Computed values

## 5-layer stack of InSe in AbbA CaaC AbbA BccB CaaC stacking, stacking notation starts at the bottom, capitals mark anions
r²SCAN+rVV10 results
remark: not checked against measurements
energy of the top of the valence band measured from the vacuum level on the upper side, at 0.07 of the distance from Γ to K: -5.670 eV
proportion of the valence-band-edge state localised in layer 1 from the bottom: 10 %
proportion of the valence-band-edge state localised in layer 2 from the bottom: 25 %
proportion of the valence-band-edge state localised in layer 3 from the bottom: 31 %
proportion of the valence-band-edge state localised in layer 4 from the bottom: 24 %
proportion of the valence-band-edge state localised in layer 5 from the bottom: 10 %

## 4H-SiC in P63mc, Ca on C's site, 4H polytype, hexagonal (h) C site, charge +2, Ca relaxed off the site
GGA-PBEsol results
remark: rough, as its electronic state depends on the k-points
calcium–silicon separation (3rd closest Si atom neighbouring Ca or its initial position): 2.65 Å
stretching constant k(Ca–Si) for the 3rd nearest Si among atoms neighboring Ca or its starting site: 6.5 eV/Å²
4th shortest Ca···Si contact distance among Si atoms adjacent to Ca or to its initial position: 2.77 Å
longitudinal spring constant between calcium and its 4th nearest silicon atom among the neighbors of its relaxed and initial positions: 5.1 eV/Å²

## wurtzite GaN in No. 186, vacancy on the Ga sublattice complexed with a P-for-N substitution, charge -3, Cs symmetry, local vibrational mode: the 3rd highest of 3, in a phonon gap
RPBE at r²SCAN's lattice results
remark: its lab check passed, but had no case like this
harmonic vibrational wavenumber: 393 cm⁻¹

## Nb2N in No. 162, Ta(i) migration
optB86b-vdW on r²SCAN geometries results
remark: not checked against measurements; a lower, disordered structure isn't counted
ΔE (true interstitial − most stable form, on a host atom's site): 0.33 eV

## NbN in No. 187, one C atom captured by the N monovacancy, C coordinated by 6 Nb and 2 N, vacancy formation energy included, C referenced to diamond and removed N to elemental N
RPBE on rescaled r²SCAN geometries results
remark: not checked against measurements
E_sol (no ZPE): 1.14 eV

## epitaxial Al0.25Ga0.75N on GaN(0001) with no misfit strain relaxation, N atom (bonded to 1 Al at 1.90 Å and 3 Ga at 1.95 to 1.96 Å; 3.2 Å from the defect's centre; 1.0 Å into the Al0.25Ga0.75N from the interface at the Ga face (0001) of GaN) at an N vacancy (charge 0; spin moment 1 μB; 1.0 Å into the Al0.25Ga0.75N from the interface at the Ga face (0001) of GaN) in a stack
r²SCAN ΔSCF on HSE06 geometries results
remark: atoms' shifts narrowly missed their lab check; one small model of the interface; the alloy is an ordered stand-in; the mean of any spin-split line; includes this model's interface dipole
N 1s core-level shift relative to the mean binding energy inside defect-free GaN: -0.15 eV

## La,Y-codoped polar orthorhombic (Pca2_1) Hf0.5Zr0.5O2 with La on 6.25% and Y on 6.25% of the cation sites and compensating vacancies on 3.12% of the O sites, mechanically free, single Hf14Zr14La2Y2O62 SQS, monodomain, long axis as 1, polarization as 3, sign of P taken from the fluorite reference
GGA-PBEsol results
remark: not checked against measurements
piezoelectric charge coefficient (d33): -1.7 pm/V
piezoelectric charge coefficient (d31): 0.1 pm/V
piezoelectric charge coefficient (d32): -2.0 pm/V
piezoelectric charge coefficient (d15): 2.2 pm/V
piezoelectric charge coefficient (d24): 10.8 pm/V
film piezoelectric modulus d33,f under substrate clamping, along c: -2.43 pm/V

## the aqueous cleavage of the Si-O bond of Si(OH)2-O in the ring Si(OH)2O(SiH2O)4 (a cluster model of SiO2) by HF2⁻ with NH4⁺, 3 further explicit waters, etchant at 1 mol/L, its parts already together, associative path
ωB97M-V/SMD//B3LYP-D4 results
remark: this method missed its lab check
ΔG(separated reactants → reactant complex) at 25 °C: 9.6 kJ mol⁻¹
relative Gibbs energy of TS1 (Si-F formation, 25 °C, separated reactants taken as zero): 39.9 kJ mol⁻¹
free energy of intermediate 1 (adduct) at 25 °C with respect to the separated reactants: 24.4 kJ mol⁻¹
free energy of intermediate 2 (an adduct) with respect to the isolated reactants at 25 °C: 29.5 kJ mol⁻¹
TS3 free energy vs. free reactants (Si-O bond rupture, 25 °C): 39.5 kJ mol⁻¹
ΔG(separated reactants → product complex) at 25 °C: 14.0 kJ mol⁻¹

## HCOOH* → HCOO* + H* step on the (111) facet of Rh precovered with 1.3 hfac per nm², 1.57 nm² cell, hfac: hexafluoroacetylacetonate
RPBE//rev-vdW-DF2 results
remark: not checked against measurements
reaction energy E_rxn, non-interacting separate adsorbates: -0.39 eV

## rutile GeO2 in No. 136, vacancy on the Ge sublattice complexed with a Sb-for-Ge substitution, charge -2, spin 1/2, about C1 symmetry, nucleus: O with 3 Ge at 1.88 to 1.93 Å, 2.47 Å from the atom with the most spin
HSE results
local p-channel spin population (PAW-sphere projection): 0.065 electrons

## dissociation of adsorbed HCO into adsorbed CH and O on the Si/Ti-terminated Ti5Si3(0001) surface
harmonic transition-state theory on optB88-vdW//rev-vdW-DF2 results
remark: the same calculation in rev-vdW-DF2 missed its lab check on barriers; the program warned about an electronic state; an adsorbed atom has sunk below the surface
log10 of the reverse rate constant in s⁻¹ at 300 °C, per site at unit coverages: -13.7

## Ru(acac)3 adsorbed on Al-terminated RuAl(100) precovered with 22.3 Ru per nm², 1.61 nm² cell, acac: acetylacetonate
RPBE//rev-vdW-DF2 results
remark: the same calculation in rev-vdW-DF2 missed its lab check on clean surfaces; the search may have missed a lower arrangement of the layer
adsorption energy, with more negative values meaning stronger binding: -3.05 eV

## α-quartz SiO2 in No. 154, interstitial F complexed with a Zr-for-Si substitution, charge 0, spin 1/2, about C1 symmetry, nucleus: Si with 4 O at 1.60 to 1.67 Å, 1.67 Å from the atom with the most spin
PBEsol on HSE06 geometries results
remark: the isotropic part lacks core polarization
A_iso(²⁹Si): 19.0 MHz
²⁹Si dipolar hyperfine coupling T (A∥ = a_iso + 2T): -0.86 MHz

## Pca2₁ Hf0.5Zr0.5O2 with 6.25% Er on cation sites, compensated by vacancies on 1.56% of O sites, uniform switching with polar-spacer interchange, (001) film, ε_biax = -2%, one quasirandom Hf15Zr15Er2O63 cell
GGA-PBEsol results
remark: the same calculation in r2SCAN+rVV10 missed its lab check; real films switch at far lower fields
intrinsic switching field from the maximum slope of the energy path, forward: 10.1 MV/cm
homogeneous-switching coercive field from the path's steepest slope, backward: 7.9 MV/cm

## β-Ga2O3 in No. 12, vacancy on the O sublattice complexed with a C-for-O substitution, 3-fold Ga-coordinated O site (mean distance 1.91 Å) and 4-fold Ga-coordinated O site (mean distance 2.01 Å), total magnetic moment 1 μB for q = +1 and 0 μB for q = 0, metastable configuration for q = 0
DD-r²SCAN results
remark: one charge is never the lowest (negative U); the host also self-traps holes; such values missed their lab check
photon energy of vertical emission on hole capture at charge 0, if radiative: 3.23 eV

## ScF3 (100) facet at its site of sixfold coordination, ligand transfer F* + TiCl4 → Cl* + TiFCl3, which hands Cl to a top Sc atom (originally bonded to 6 F), periodic surface cell, 1.62 nm² in area
r²SCAN+rVV10 results
remark: not checked against measurements
reactant adsorption energy before reaction (negative means binding): -1.74 eV
overall reaction energy, separated reactants to separated products: -0.17 eV
ΔE_rxn (separated reactants → adsorbed products, before desorption): -0.95 eV
desorption energy of the gaseous reaction product: 0.78 eV

## the transition state of the gas-phase protolysis WF6 + CH3CH2OH → W(CH3CH2O)F5 + HF, singlet path
ωB97X-D3(BJ) results
W···F separation in the bond undergoing cleavage: 2.23 Å
MBO of the breaking W–F bond: 0.45
H···O separation in the bond undergoing cleavage: 1.27 Å
MBO of the breaking H–O bond: 0.34
forming W–O bond length: 1.99 Å
Mayer bond order between the bond-forming W and O atoms: 0.85

## unsupported 4-cation-layer (101) slab cleaved from ferroelectric o-HfO2 (Pca21), c-axis polarization, per 36 Å² cell: 1 extra OH⁻ on the positive side, 1 extra H⁺ on the negative side
r²SCAN+rVV10 results
remark: not checked against measurements; the bare film is only metastable
E_ads per charge pair put on the faces of the bare film by taking up H2O (negative if favourable): -3.077 eV

## hafnium on the silicon site near the interface of o-Hf0.5Zr0.5O2(100) on a-SiO2, a-SiO2 side, 2.1 Å from interface 2, site with 4 O nearest neighbors
TASK results
remark: one site in one model; a metastable level in HSE06; includes a wider rearrangement of the stack; involves a charge at which the stack's own anions bond to each other; not converged with the cell's size; its depth differs with its charge; the same calculation in HSE06 missed its lab check
thermodynamic transition level (+4/+3) with respect to the valence band maximum of orthorhombic Hf0.5Zr0.5O2: 1.31 eV
thermodynamic transition level (+3/+2) with respect to the valence band maximum of orthorhombic Hf0.5Zr0.5O2: 0.74 eV
thermodynamic transition level (+2/+1) with respect to the valence band maximum of orthorhombic Hf0.5Zr0.5O2: 1.43 eV

## loss of one I atom from adsorbed CH3CH2I to the Mo(110) surface, leaving C2H5* and I*, at a C6H6 precoverage of 1.7 per nm², slab area 1.75 × 10⁻¹⁴ cm² per cell
rev-vdW-DF2 results
remark: not checked against measurements
reaction energy E_rxn, non-interacting separate adsorbates: -2.06 eV

## the aqueous cleavage of the Ge-O bond of Ge(OGeH3)(OH)2-OGeH3 (a cluster model of GeO2) by H2O2 (keeping its O-O bond), 3 further explicit waters, etchant at 1 mol/L, associative path
PBE0-D3(BJ)/SMD//B3LYP-D4 results
remark: this method missed its lab check
G(TS1) − G(separated reactants) for Ge–O bond formation with H transfer at 25 °C: 55.1 kJ mol⁻¹
free energy of intermediate 1 (adduct) at 25 °C with respect to the separated reactants: 47.9 kJ mol⁻¹
relative Gibbs energy of TS2 (hydrogen transfer, 25 °C, separated reactants as zero): 53.4 kJ mol⁻¹
TS3 free energy vs. free reactants (Ge-O bond rupture, 25 °C): 51.0 kJ mol⁻¹

## 5-atom Re cluster on the β-Si3N4(10-10) surface terminated by 4.5 NH2 and 4.5 NH per nm², minimum-energy surface-parallel geometry
r²SCAN+rVV10 results
shortest Re-Re internuclear distance in the cluster: 2.25 Å
d_min to surface N: 2.27 Å
Bader charge transfer from the cluster to the support (positive when the cluster loses electrons): 0.00 e
cluster net spin magnetic moment from Hirshfeld analysis: 2.6 μ_B
E_adh (vs. isolated cluster at its as-adsorbed geometry, positive if bound): 4.25 eV

## INT3 species formed when aqueous H3PO4 cleaves the Si-N bond of the silicon nitride cluster model Si(NH2)2(OH)-NHSiH3, 2 further explicit waters, etchant at 1 mol/L, associative path; at this point: adduct
ωB97M-V/SMD//B3LYP-D4 results
Si(central)–N(leaving) Wiberg index: 0.47
IAO charge on the central Si atom: 1.76 e
leaving-nitrogen IAO charge: -0.94 e

## ZrSiO4 in I41/amd, interstitial Ru, in the lowest form on its migration path
r²SCAN results
remark: a rival form or path lies close; not checked against measurements
relaxation volume in charge state +1 with the Fermi level at the valence band maximum: 9.6 Å^3
charge-state +1 relaxation volume, Fermi level pinned to the conduction band edge: 14.1 Å^3

## ZrO2 (amorphous) between the (111) faces of two platinum electrodes, O atom (bonded to 4 Zr at 2.07 to 2.43 Å; 3.7 Å into the amorphous ZrO2 from the electrode's outer plane) in a stack
PBEsol ΔSCF on r²SCAN geometries results
remark: atoms' shifts narrowly missed their lab check; one small model of the interface; the shift's zero is unsure by a few tenths of an eV
O 1s XPS chemical shift referenced to the average binding energy of amorphous ZrO2 sites 3 to 5.5 Å from the metal: 0.86 eV
initial-state component of the O 1s BE shift (vs. mean BE 3–5.5 Å from the metal in a-ZrO2): 0.63 eV
core-hole screening contribution to the O 1s shift with respect to the average line in the amorphous ZrO2 between 3 and 5.5 Å from the metal: 0.23 eV

## gas-phase ion-pair formation e⁻ + Nb(NMe2) → Nb⁻ + NMe2⁺ (rearranged) + e⁻
CCSD(T)//ωB97X-D3(BJ) results
remark: not checked against measurements; an atom's spin-orbit lowering may be too small
thermochemical onset at 0 K: 8.45 eV

## the reaction SiCl4* → SiCl3* + Cl* on Si-terminated C54-TiSi2(111) precovered with 3.3 (Cp) per nm², 1.82 nm² cell
harmonic transition-state theory on RPBE//rev-vdW-DF2 results
remark: may be too fast, as any rise to the separated fragments isn't counted; the reactant is unbound in this method, so this means little
log10(k_1/s⁻¹), forward step, T = 200 °C: -6.8
log10(k_1/s⁻¹), forward step, T = 300 °C: -3.3
log10(k_1/s⁻¹), forward step, T = 400 °C: -0.8

## dissociation of adsorbed HCHO into adsorbed CH2 and O on Ru(0001) with 1.9 preadsorbed Cp ligands per nm², slab area 1.59 × 10⁻¹⁴ cm² per cell
rev-vdW-DF2 results
remark: this method missed its lab check on clean surfaces' barriers
transition-state energy relative to the adsorbed reactant: 0.92 eV
reverse reaction barrier with respect to separately adsorbed products: 1.91 eV

## the reactant complex of the gas-phase oxygen transfer MoCp(CO)(NO) + N2O → MoOCp(CO)(NO) + N2, singlet
r²SCAN-D4//ωB97X-D3(BJ) (ωB97X-V for some structures) results
remark: not checked against measurements
enthalpy minus the summed enthalpies of the isolated reactants, all at 298 K: -118.9 kJ mol⁻¹

## sinoite (Si2N2O), N-on-O antisite complexed with an Al-for-Si substitution, charge 0, spin 1, about C1 symmetry, nucleus: Si with 4 N at 1.69 to 1.75 Å, 1.75 Å from the atom with the most spin
PBEsol on HSE06 geometries results
Voronoi spin population of the atom: 0.001 electrons

## CuAu-I ordered GaInAs2 in No. 115, vacancy on the As sublattice complexed with a S-for-As substitution, In and Ga in alternate (001) planes (the real alloy is mostly random), charge 0, atom: As with 2 Ga at 2.43 to 2.47 Å and 2 In at 2.62 to 2.63 Å, 4.1 Å from the defect
r²SCAN ΔSCF results
remark: such values missed their lab check; one k-point can split like atoms by about 0.3 eV
As 3d core-level shift (CLS) referenced to the ideal bulk crystal: -0.31 eV
initial-state component of the arsenic 3d XPS chemical shift, referenced to the defect-free host: -0.29 eV
screening contribution to the As 3d binding-energy shift with respect to the pristine crystal: -0.02 eV

## (100)-oriented Si slab with a 2×1 reconstruction and every dimer atom singly terminated by F, one impact of a neutral 25 eV F atom, incident at 0° to the surface normal, trajectory 1.31 Å and 0.63 Å from two Si atoms at depths of 2.5 Å and 3.9 Å below the top respectively, 0 K slab, snapshot at peak projectile force
r²SCAN results
remark: not checked against measurements; one trajectory, not a mean
system potential energy measured from that of the unperturbed target and the free projectile: 11.68 eV